Calculated properties

At the r2SCAN with half a core hole level, an O atom (neighbours Zn at 1.93 Å (which has 4 O), Zn at 1.98 Å (4 O), Zn at 2.00 Å (4 O), In at 2.11 Å (5 O); 2.29 Å from the defect) at an O vacancy (charge +2; the missing O was bonded to 1 Ga and 3 Zn; nearest metals Ga at 1.8 Å, Zn at 2.0 Å, Zn at 2.2 Å, Zn at 2.7 Å and In at 3.6 Å) in amorphous multicomponent oxide with In, Ga and Zn cations in a mole ratio of 2:1:2 (1 eV broadening, energy scale calibrated to ZnO's measured peak) (remark: not checked against measurements; a learned potential made the glass) shows an O K-edge XAS peak cross-section (1st of 2 peaks) of 0.69 Mb and a maximum cross-section σ_max of O K-edge absorption peak 2 of 2 of 1.62 Mb.
According to r2SCAN with a full core hole, an O atom (of a hydroxyl; neighbours In at 2.13 Å (which has 6 O), Ga at 2.20 Å (5 O), In at 2.25 Å (5 O); H at 0.972 Å; 0.97 Å from the defect) at interstitial H (charge +1; as a hydroxyl; nearest metals In at 2.8 Å, Ga at 2.9 Å, In at 2.9 Å, In at 3.1 Å and In at 3.1 Å) in amorphous oxide of In and Ga in the atomic ratio 3:1 (1 eV broadening, energy scale calibrated to ZnO's measured peak) (remark: not checked against measurements; a learned potential made the glass; includes a lasting rearrangement of the glass) has an O K-edge XAS peak cross-section (1st of 3 peaks) of 1.65 Mb, a maximum cross-section σ_max of O K-edge absorption peak 2 of 3 of 0.88 Mb and an O K-edge XANES intensity at the top of peak 3 of 3 (as a cross section) of 0.66 Mb.